r2SCAN gives Sc3IrO6 [R-3] a D_calc of 5.99 g/cm³, an energy relative to competing phases of 74 meV/atom and a cohesive energy (E_coh) of 6.66 eV/atom.

r2SCAN+rVV10 predicts that Bi2CdS4 [Fd-3m] has a D_calc of 5.87 g/cm³, an energy relative to competing phases of 42 meV/atom and a cohesive energy (E_coh) of 3.18 eV/atom.

r2SCAN gives Pm32PN31 [Cm] a D_calc of 7.87 g/cm³ and an energy relative to competing phases of 26 meV/atom.

r2SCAN gives LaSn [Pnma] a D_calc of 6.64 g/cm³, an energy relative to competing phases of -16 meV/atom, a cohesive energy (E_coh) of 4.51 eV/atom and a total DOS at the Fermi energy of 0.66 per eV per atom.